First-principles data

GaN in P63mc, Sn on Ga's site at the perfect basal screw dislocation, Burgers vector 1/3⟨11-20⟩, line along ⟨11-20⟩, core structure: shuffle set, in the middle of a six-membered ring, one defect per 12.7 Å of line by r2SCAN → shortest bond length of Sn at the dislocation core in the +1 charge state 2.07 Å, Loewdin partial charge of the tin atom at the dislocation core, for overall defect charge +1 1.47 e, distance r from the core center, most stable site, charge state +1 1.3 Å, excess Voronoi volume of its most stable site in the clean dislocation core, for charge state +1 2.1 %